| Compound | Symmetry | System | Method | Remark | Result |
|---|---|---|---|---|---|
| bond scission of adsorbed CH3C(O)2CHC(CH)O that gives CH3C(O)2CHC(C)O* and H* on molybdenum (110) | - | - | r2SCAN+rVV10//rev-vdW-DF2 | not checked against measurements | ΔE_rxn (species adsorbed separately) -0.39 eV |
| reactant complex of the gas-phase ligand exchange CoCp2 + AlH3 → CoHCp + AlH2Cp | - | doublet spin state | PBE0-D3(BJ)//ωB97X-D3(BJ) | not checked against measurements | enthalpy change from the free reactants at 298 K -23.3 kJ mol⁻¹ |
| anion dissociation (TeCl3⁻ → TeCl2 + Cl⁻, gas phase) | - | - | ωB97M-V//ωB97X-D3(BJ) | not checked against measurements | E_diss at 0 K 1.76 eV |
| (Zn, W)-codoped w-AlN with Zn on 6.25% and W on 2.08% of cation sites | - | stress-free, Al44Zn3WN48 SQS supercell, one configuration, monodomain | DFT-LDA | not checked against measurements | piezoelectric coefficient e33 1.72 C m⁻²; piezoelectric coefficient e31 -0.67 C m⁻²; piezoelectric coefficient e15 -0.34 C m⁻²; clamped-film piezoelectric coefficient e31,f -1.25 C m⁻² |
| monoclinic HfO2 | P21/c | Mg on Hf's site next to a vacancy of O, charge +1, spin 1/2, on the O site with 3 Hf at a mean 2.08 Å, about C1 symmetry, nucleus: Mg with 6 O at 2.07 to 2.18 Å, part of the defect, 2.18 Å from the atom with the most spin | PBEsol on HSE06 geometries | this charge is never the stable one; the isotropic part lacks core polarization | isotropic part of the ²⁵Mg hyperfine tensor 2.22 MHz; b(²⁵Mg) = (A∥ − a)/2 -0.24 MHz |
| bare Mo(110) versus amorphous Si3N4 with surface densities of 4.3 nm⁻² NH2 and 4.3 nm⁻² NH | - | initial uptake of MoCl5 after the inhibitor 1-hexyne (100 Pa; a full layer wherever it stays), precursor pressure of 10 Pa | transition-state theory on rev-vdW-DF2//r2SCAN+rVV10 (no better than guessing on published processes) | this method missed its lab check on sticking probabilities; first steps on ideal surfaces, not a film's selectivity; one patch of a glass that a learned potential made; the slab has a lower form; this approach missed its lab check on selectivity; uptake on Mo(110) may be too low; uptake on Si3N4 may be too high | log10 of the Mo(110)/Si3N4 uptake rate ratio at 250 °C -33.5; log10 of the Mo(110)/Si3N4 uptake rate ratio at 400 °C -26.6 |
| isolated slab with 5 metal-atom layers built from bulk Fm-3m ZrO2 in the (111) orientation | - | clean surface, symmetry-constrained | one-shot HSE06 on r2SCAN+rVV10 orbitals and geometries | not checked against measurements | bulk energy of the parent phase with respect to monoclinic P21/c bulk 174.4 meV per cation |
| bare (110) face of tungsten | - | reaction CH3O3S* + H2O → MeSO3H + OH* at a full inhibitor layer of methanesulfonic acid (bound by MeSO3H → CH3SO3* + ½ H2; 6.1 per nm²), 1.48 nm² surface unit cell, gas-phase pressure of 10 Pa | transition-state theory on rev-vdW-DF2//r2SCAN+rVV10 | r2SCAN+rVV10 missed its lab check on layers' densities and losses; a higher saddle may lie on the way; a lower path may exist; the top comes before the co-reactant splits | log10 of the rate constant of the reverse reaction in s⁻¹ at 250 °C 10.0; log10 of the reaction probability per surface collision at 250 °C -11.1 |
| bare RuAl (110) substrate | - | Cl atom (in ClGe; bonded to Ge) of reacted GeCl4 (split into ClGe (on Ru) and 3 × Cl (on Al and Ru)), coverage = 1.00/nm2 | PBEsol ΔSCF on r2SCAN+rVV10 geometries | not checked against measurements; other products may be lower; a charge-transfer final state, so the main line may lie higher | ΔE_B(Cl 2p3/2) relative to Ge-bonded Cl in GeCl4 gas with the surface's pre-adsorption work function added -3.22 eV |
| H3PO4-mediated Si–N bond cleavage in the Si(OH)2F-NHSiH3 cluster model of SiN_x in water | - | 3 extra explicit H2O, [etchant] = 1 M, associative pathway | ωB97M-V/SMD//B3LYP-D4 | this method missed its lab check | Gibbs free energy of association of the separated reactants into the reactant complex at 25 °C 14.7 kJ mol⁻¹; free energy of the Si–O bond-forming transition state TS1 relative to the isolated reactants at 25 °C 29.9 kJ mol⁻¹; ΔG for forming the first intermediate, an adduct, from the separate reactants at 25 °C 23.2 kJ mol⁻¹; G(TS2) − G(separated reactants) for H transfer at 25 °C 36.2 kJ mol⁻¹; ΔG(IM2) relative to isolated reactants (adduct, T = 25 °C) -0.5 kJ mol⁻¹; Gibbs energy ΔG of the Si–N bond-breaking transition state TS3 at 25 °C referenced to infinitely separated reactants 18.7 kJ mol⁻¹ |
| single gas-phase pair of neutral Ga and Pt atoms | - | ΔE = E_pair − ΣE_atom, lowest electronic state identified | scalar-relativistic ωB97M-V | not checked against measurements; lacks spin-orbit coupling, which matters here | interaction energy at a separation of 1.6 Å 7.742 eV; interaction energy at a separation of 1.8 Å 0.193 eV; interaction energy at a separation of 2 Å -2.551 eV |
| an adlayer of atomic P on Si-terminated Mo3Si(110) | - | 1.35 nm² cell | RPBE//rev-vdW-DF2 | not checked against measurements; at best metastable in rev-vdW-DF2 | mean energy of formation per adsorbate from PH3(g) and H2(g) at 17.7 per nm² 0.07 eV; mean energy of formation per adsorbate from PH3(g) and H2(g) at 18.5 per nm² 0.13 eV |
| single As-for-Ta substitution 1.3 Å under the terminating Al plane of Al3Ta(110) | - | As does not stay on-site when relaxed | RPBE on rescaled rev-vdW-DF2 geometries | the same calculation in rev-vdW-DF2 missed its lab check on pure metals | ΔE for host + AsH3(g) → host with As in place of one Ta + 3/2 H2(g) + Ta(s) 1.25 eV; energy change on moving the impurity to this site from an equivalent site 4.0 Å below the surface -0.57 eV |
| gaseous FeF2(CO)4⁺ | - | sextet, cation of: tetracarbonyldifluoroiron | ωB97X-D3(BJ) | a ground state's spin is unsure | maximum bond angle θ(C-Fe-F) 164 °; F–Fe–F interatomic angle 113 ° |
| pristine am-InGaZnO4 surface | - | C atom (in C2H5; bonded to 3 H and C) of reacted GaEt3 (split into C4H10Ga (on O) and C2H5 (on Ga)), coverage = 0.86/nm2 | PBEsol ΔSCF on r2SCAN+rVV10 geometries | its lab check passed, but had no case like this; one small patch, and a learned potential made the glass; other products may be lower | E_B(C 1s) (adsorbate-free surface E_vac = 0, calibrated to one experimental line) 290.07 eV |
| amorphous MoO3 with 4.1 OH per nm² (a model of molybdenum's native oxide), carrying the product of Mo(CO)6 → Mo(CO)5* + CO | - | reaction Mo(CO)5* + H2 → Mo(CO)4(H2)* + CO, 1.46 nm² surface unit cell, gas-phase pressure of 10 Pa | transition-state theory on HSE06-D3(BJ)//r2SCAN+rVV10 | not checked against measurements; from a constrained structure, not a true saddle; its electronic state is in doubt; one patch of a glass that a learned potential made; the precursor's own reaction is doubtful; with estimated vibrations | log10 of the net rate per site in s⁻¹ at 150 °C, for this reaction in the absence of competing ones -11.7; log10 of the net rate per site in s⁻¹ at 250 °C, for this reaction in the absence of competing ones -8.7; log10 of the net rate per site in s⁻¹ at 350 °C, for this reaction in the absence of competing ones -6.7; log10 of the net rate per site in s⁻¹ at 450 °C, for this reaction in the absence of competing ones -5.2 |